r2SCAN ΔSCF on r2SCAN+rVV10 geometries predicts that a surface Cu atom (bonded to 8 Cu, and to O of the adsorbate; 0.1 Å above the adsorbate-free surface's top heavy atom; one of 4 alike) beside adsorbed atomic O on adsorbate-free Cu(100) (adsorbate coverage of 0.99 per nm²) has a binding energy of the Cu 2p3/2 photoemission line (zero at the Fermi level, calibrated using one measured line) of 932.32 eV, a Cu 2p3/2 chemical shift referenced to the substrate's own Cu 2p3/2 line of -0.48 eV, an initial-state contribution to the Cu 2p3/2 core-level shift relative to the substrate peak of -0.53 eV and a Cu 2p3/2 final-state shift vs. the substrate line of 0.05 eV. PBEsol ΔSCF on r2SCAN+rVV10 geometries predicts that a surface Cu atom (bonded to H and O; 0.9 Å below the adsorbate-free surface's top heavy atom) beside reacted SiH2(NEt2)2 (split into C8H21N2Si (on Cu and O) and H (on Cu)) on pristine Cu2O (111) facet (adsorbate coverage of 0.81 per nm²) (remark: its lab check passed, but had no case like this; another termination may be more stable; the surface is metastable, as it has a lower form; includes a rearrangement of the slab; its calibration, in a metal, may not carry over; other products may be lower; less sure for a transition metal in a compound) has a Cu 2p3/2 core-level binding energy (CLBE, from the surface's pre-adsorption vacuum level, aligned to one measured peak) of 937.86 eV.